crystal  symmetry  case  functional  net moment [μB/atom]
MgMn6Se5Te2  R3m  on the lattice of MgZn6Se5Te2  r²SCAN  2.14